Computed values

Q: What does DFT (r2SCAN) give for the (001) face of ZnBi [Pbca] (d<sub>slab</sub> = 12.3 Å) (remark: doubtful: it includes the strain energy of another functional's geometry)?
A: The surface energy is 0.26 J/m².

Q: What does DFT (PBE) give for the (100) face of Mg<sub>5</sub>ZnO<sub>6</sub> [C2/m] (d<sub>slab</sub> = 6.3 Å) (remark: doubtful: it includes the strain energy of another functional's geometry)?
A: The surface energy is 0.95 J/m².

Q: What does DFT (PBEsol) give for the (11-20) surface of InGaBAs3 [P3m1] (7.8 Å film)?
A: The surface energy is 0.35 J/m².

Q: What does DFT-LDA give for the (010) surface of thenardite (Na2SO4) [Fddd] (7.3 Å film) (remark: doubtful: it includes the strain energy of another functional's geometry)?
A: The surface energy is 0.66 J/m².